Simulation summary

r2SCAN+rVV10 run on SiC (111)B [F-43m]/V2O5 (001) finished: separation work = 1.30 J/m², shortest interfacial contact distance = 1.61 Å, interfacial dipole shift = -2.26 eV